Computed values

Compound	Space group	Method	Volume [Å³/atom]
Sr2AgF7	P-1	r²SCAN	16.6
Th3Sb3As	R3c	r2SCAN+rVV10	28.7